r2SCAN run on Hf2ZrSi in Cmcm, orthorhombic (remark: metallic, and in good metals electrons carry most of the heat) finished: bulk over shear modulus = 1.83, longitudinal sound speed = 4.73 km/s, transverse sound speed = 2.66 km/s, mean sound speed = 2.96 km/s, Debye temperature = 323 K, minimum lattice thermal conductivity = 0.75 W/(m K)
r2SCAN run on SrRu2Al10 in Cmcm, orthorhombic finished: quadrupole coupling size (Ru) = 39.8 MHz, highest NQR line (Ru) = 11.1 MHz